Calculated properties

Task: estimate the r2SCAN+rVV10 result for 1L-AlOCl/1L-SnSb2Te4.
Answer: areal binding energy 11.0 meV/Å^2, interlayer distance 3.61 Å and interface dipole Δ -0.103 eV

Task: estimate the r2SCAN+rVV10 result for YOBr on WTeS.
Answer: areal binding energy 13.5 meV/Å^2, interlayer distance 3.45 Å and interface dipole Δ -0.0817 eV

Task: estimate the r2SCAN+rVV10 result for 1L-WTeSe/1L-MoTe2.
Answer: areal binding energy 17.4 meV/Å^2, interlayer distance 3.70 Å and interface dipole Δ 0.0569 eV

Task: estimate the r2SCAN+rVV10 result for PtSeS on HgI2.
Answer: areal binding energy 10.5 meV/Å^2, interlayer distance 3.51 Å and interface dipole Δ 0.0916 eV

Q: What does r2SCAN+rVV10 give for 1L-SnSe2/1L-W0.25Mo0.75Se2?
A: The areal binding energy is 15.1 meV/Å^2, the interlayer distance is 3.50 Å and the interface dipole Δ is 0.00402 eV.

Task: estimate the r2SCAN+rVV10 result for 1L-MgCl2/1L-WTe2.
Answer: areal binding energy 11.6 meV/Å^2, interlayer distance 3.74 Å and interface dipole Δ -0.103 eV

Q: What does r2SCAN+rVV10 give for 1L-CH/1L-PtSeTe?
A: The areal binding energy is 13.4 meV/Å^2, the interlayer distance is 3.02 Å and the interface dipole Δ is -0.120 eV.

Task: estimate the r2SCAN+rVV10 result for 1L-YOBr/1L-W0.5Mo0.5S2.
Answer: areal binding energy 13.5 meV/Å^2, interlayer distance 3.46 Å and interface dipole Δ -0.0883 eV

Task: estimate the r2SCAN+rVV10 result for 1L-PtTeSe/1L-W0.75Mo0.25S2.
Answer: areal binding energy 16.1 meV/Å^2, interlayer distance 3.39 Å and interface dipole Δ 0.0626 eV

Task: estimate the r2SCAN+rVV10 result for 1L-MgI2/1L-PtSSe.
Answer: areal binding energy 11.0 meV/Å^2, interlayer distance 3.74 Å and interface dipole Δ -0.122 eV

Task: estimate the r2SCAN+rVV10 result for CdBr2 on GaSe.
Answer: areal binding energy 10.6 meV/Å^2, interlayer distance 3.56 Å and interface dipole Δ -0.0245 eV

Task: estimate the r2SCAN+rVV10 result for 1L-MoSeTe/1L-HfSSe (remark: unreliable, as it has next to no gap).
Answer: areal binding energy 15.8 meV/Å^2, interlayer distance 3.69 Å and interface dipole Δ -0.153 eV

Task: estimate the r2SCAN+rVV10 result for 1L-MoTe2/1L-MoSe2.
Answer: areal binding energy 17.3 meV/Å^2, interlayer distance 3.70 Å and interface dipole Δ -0.0872 eV

Task: estimate the r2SCAN+rVV10 result for LaOBr on MoS2.
Answer: areal binding energy 13.0 meV/Å^2, interlayer distance 3.42 Å and interface dipole Δ -0.0904 eV

Q: What does r2SCAN+rVV10 give for 1L-CF/1L-MoS2?
A: The areal binding energy is 15.4 meV/Å^2, the interlayer distance is 3.02 Å and the interface dipole Δ is -0.0411 eV.

Q: What does r2SCAN+rVV10 give for 1L-BiOCl/1L-GaS?
A: The areal binding energy is 12.0 meV/Å^2, the interlayer distance is 3.32 Å and the interface dipole Δ is -0.0226 eV.